| compound | case | functional | remark | reaction energy for dissociation into adsorbed fragments of 3 and 3 atoms [eV] |
|---|---|---|---|---|
| W_6 on clean α-MoO<sub>3</sub>(010) | lowest-energy isomer identified, without surface reaction | rev-vdW-DF2 | the same calculation in r2SCAN+rVV10 missed its lab check; may include a change of the surface itself; an atom lies within the surface; rests on an intact structure that is metastable against reacting with the surface | -1.86 |